Calculated properties

| compound | space group | case | method | remark | result |
|---|---|---|---|---|---|
| β-Ga2O3 | C2/m | Cl on O's site next to N on O's site, charge +1, spin 1/2, on the O site with 3 Ga at a mean 1.91 Å and the O site with 3 Ga at a mean 1.87 Å, about C1 symmetry, nucleus: O with 3 Ga at 1.84 to 1.97 Å, 2.67 Å from the atom with the most spin | HSE | - | isotropic hyperfine parameter a for ¹⁷O -21.9 MHz; ¹⁷O dipolar hyperfine coupling T (A∥ = a_iso + 2T) -9.60 MHz; ¹⁷O quadrupole coupling constant 5.45 MHz; ηQ 0.02; Voronoi atomic spin population ρ 0.054 electrons; PAW-sphere s spin population of the atom 0.003 electrons |
| interstitial H near the interface of orthorhombic HfO2(100) on amorphous SiO2 | - | 1.0 Å into the amorphous SiO2 from interface 2, bonded to 1 O at charge +1, bonded to 1 Hf + 1 Si at charge -1 | HSE | one site in one model; this method missed its lab check; includes rebonding | configuration-coordinate difference ΔQ between the +1 and -1 charge states 10.3 amu^½ Å |